Compound; Symmetry; Functional; Remark; Result
FeVMoO7; P-1; r2SCAN+U; without scattering by spins; "lattice thermal conductivity along the a axis at 300 K from the Boltzmann transport equation with r2SCAN+U 1.85 W/mK; lattice thermal conductivity along the b axis at 300 K (BTE, r2SCAN+U) 1.19 W/mK; κ_L along c at 300 K (r2SCAN+U, phonon BTE) 1.60 W/mK; maximum directional κ_L at 300 K from the r2SCAN+U phonon Boltzmann transport equation 2.00 W/mK; κ_l,avg (300 K, isotopically pure, BTE, r²SCAN+U) 1.55 W/mK"
LaBi3Ni4O12; P1; r2SCAN+U; without scattering by spins; "lattice thermal conductivity along the a axis at 300 K from the Boltzmann transport equation with r2SCAN+U 2.07 W/mK; lattice thermal conductivity along the b axis at 300 K (BTE, r2SCAN+U) 2.02 W/mK; κ_L along c at 300 K (r2SCAN+U, phonon BTE) 1.87 W/mK; maximum directional κ_L at 300 K from the r2SCAN+U phonon Boltzmann transport equation 2.32 W/mK; κ_l,avg (300 K, isotopically pure, BTE, r²SCAN+U) 1.99 W/mK"
Ba2CaCoCr2F14; C2/c; r2SCAN+U; without scattering by spins; "lattice thermal conductivity along the a axis at 300 K from the Boltzmann transport equation with r2SCAN+U 1.08 W/mK; lattice thermal conductivity along the b axis at 300 K (BTE, r2SCAN+U) 1.52 W/mK; κ_L along c at 300 K (r2SCAN+U, phonon BTE) 1.25 W/mK; maximum directional κ_L at 300 K from the r2SCAN+U phonon Boltzmann transport equation 1.52 W/mK; κ_l,avg (300 K, isotopically pure, BTE, r²SCAN+U) 1.28 W/mK"
LiLa2NbO6; P21/c; r2SCAN+U; -; "lattice thermal conductivity along the a axis at 300 K from the Boltzmann transport equation with r2SCAN+U 2.17 W/mK; lattice thermal conductivity along the b axis at 300 K (BTE, r2SCAN+U) 1.63 W/mK; κ_L along c at 300 K (r2SCAN+U, phonon BTE) 2.18 W/mK; maximum directional κ_L at 300 K from the r2SCAN+U phonon Boltzmann transport equation 2.27 W/mK; phonon mean free path at 50% cumulative lattice thermal conductivity at 300 K (BTE, r2SCAN+U) 18.8 nm; κ_l,avg (300 K, isotopically pure, BTE, r²SCAN+U) 2.02 W/mK"